First-principles data

When MoTaTi in Imma, no. 74 is calculated with PET-OMat-S (machine-learned potential), the Voigt–Reuss–Hill shear modulus is 67.06 GPa, the Young's modulus E in the Hill approximation is 180.7 GPa, the Poisson's ratio (Hill) is 0.347, the longitudinal sound speed in the polycrystalline material is 5.203 km s⁻¹, the polycrystalline shear wave velocity is 2.518 km s⁻¹ and the elastic Debye temperature θD is 327.7 K.
We ran MS2 on TaMo in Pm-3m and found that its formation energy from the elements is -0.19 eV/atom.
We ran DFT (PBEsol) on GaO4TlZn in R3m, no. 160 (under an applied pressure of 4.5 GPa) and found that its mean atomic volume is 11.9 Å³/atom.
We ran AM05 on KMgSb in P4/nmm, no. 129 (fixed KMgBi cell) (remark: without LO-TO splitting) and found that its highest-frequency Γ mode without LO–TO splitting is 262 1/cm.
When AlGaInSb3 in Cm, no. 8 (Cm atomic arrangement with 57% mixed pairs) is calculated with DFT (PBEsol), the formation energy from the elements is -0.09 eV/atom.
When Ag4CuNiSn2 in Pm, no. 6 is calculated with DFT (PBE), the mean atomic volume is 17.6 Å³/atom.
We ran DFT-LDA on MnCoNi in P3m1 (-1.5% biaxial strain in the (0001) plane) (remark: doubtful) and found that its magnetization M is 0.00 Bohr magnetons per atom.
We ran MACE-MPA-0 (machine-learned potential) on As4CdMg4Zn in Pm, no. 6 and found that its mean atomic volume is 21.8 Å³/atom.
We ran DFT (PBEsol) on BiGaIn2O6 in R3, no. 146 and found that its calculated electronic band gap is 1.66 eV.
We ran DFT (PBEsol) on BeP2SSc2 in P-6m2, no. 187 and found that its hole conductivity effective mass (directional harmonic mean) is 0.377 m₀.
When LiS2Sb in P-3m1, no. 164 is calculated with DFT (PBEsol), the softest optical mode frequency at q = 0 (negative if unstable) is 73.02 1/cm.
We ran DFT-LDA on CdGe2SiTe5 in P3m1, no. 156 (ε_biax = -2.4% in the (0001) plane, all other strains zero) and found that its N(E) within ~0.2 eV of EF is 0.556 states/eV per atom and its ⟨σ∥⟩ (tension positive) is -3.334 GPa.
When B3InN4 in P-6m2, no. 187 is calculated with vdW-DF-cx (remark: doubtful: the gap is so narrow that the bands may be inverted), the effective mass of electrons is 0.19 m₀.
We ran DFT (PBEsol) on LiMg6MnO8 in P4/mmm, no. 123 (ε_biax = +2% in the (100) plane, all other strains zero) and found that its magnetization M is 0.25 Bohr magnetons per atom.
When CdSeTeZn in I212121, no. 24 is calculated with HSE06 hybrid DFT, the calculated smallest valence-to-conduction band gap at the same k-point is 1.630 eV.
We ran EAM (force field) on CoCu2Ni in Pmm2, no. 25 (uniaxial strain ε = +1% along [100]) and found that its mean atomic volume is 11.5 Å³/atom.